Simulation summary

DFT (r2SCAN) predicts that rhombohedral B2NP (space group R3m) (+1.5% biaxial (0001) strain at constant perpendicular cell length) has a mean distance to the nearest neighbour of 1.698 Å, a shortest distance from N to its first shell of neighbours of 1.533 Å and a longest distance from N to its first shell of neighbours of 1.784 Å.
vdW-DF-C09 gives Li2CdTi6C3 (space group Cm) a density of states within about 0.4 eV of the Fermi level of 0.696 states/eV per atom, a spin polarisation near the Fermi level of -2.54 % and a largest spin moment on one atom of 0.118 μB.
BLYP gives orthorhombic Na2Pd3O4 (space group Immm) (ε_[001] = -2%, uniaxial) a calculated band gap of 0.2 eV.
DFT (PBEsol) predicts that orthorhombic SnSi4C2Ge3 (space group Imm2) has a volume of 17 Å³/atom.
hybrid DFT (HSE06) gives orthorhombic ZrSi2C3 (space group Imm2) a lattice constant a of 3.207 Å, a lattice constant c of 4.556 Å, a density of 4.206 g/cm³, a mean distance to the nearest neighbour of 1.927 Å and a mean distance from Zr to its 4 nearest neighbours of 2.180 Å.
hybrid DFT (HSE06) predicts that rhombohedral CdZn3S3Se (space group R3m) (+3% shear, axes [0001] and [11-20]) has a mean distance to the nearest neighbour of 2.387 Å, a shortest distance from Se to its first shell of neighbours of 2.441 Å and a longest distance from Se to its first shell of neighbours of 2.469 Å.
DFT-LDA gives RbSrCO3F (space group P-6m2) (+2% biaxial strain in the (10-10) plane) an energy relative to the unstrained cell of 3.960 meV/atom and a mean in-plane stress, positive in tension of 2.093 GPa.
BEEF-vdW gives monoclinic MoAl (space group Cm) a volume of 15 Å³/atom.
DFT (PBEsol) predicts that tetragonal WSn2 (space group I4/mcm) has a volume of 20 Å³/atom.
hybrid DFT (HSE06) gives hexagonal Ba2InAuAs2 (space group P-6m2) (at the lattice parameters of Ba2AgAuAs2) a calculated band gap of 0.0 eV.
DFT (PBEsol) predicts that hexagonal Pt3InSb (space group P-6m2) has a formation energy of -0.2 eV/atom.
RPA@r2SCAN predicts that Co2VSi3 (space group P-4m2) has a formation energy of -0.3 eV/atom.